Simulation summary

crystal	symmetry	functional	result
AgCrHfSe4	Imma	HSE06	calculated smallest direct band-gap energy E_g,dir 1.18 eV; calculated band gap with SOC 1.07 eV
Hf2N2O	P1	HSE06	calculated smallest direct band-gap energy E_g,dir 3.12 eV; calculated band gap with SOC 3.05 eV; calculated smallest same-k valence-to-conduction gap with SOC 3.12 eV
RbAgMgSe2	Cmme	HSE06	calculated smallest direct band-gap energy E_g,dir 2.84 eV; calculated band gap with SOC 2.84 eV
henmilite (B2Ca2CuH12O12)	-	HSE06	calculated smallest direct band-gap energy E_g,dir 4.40 eV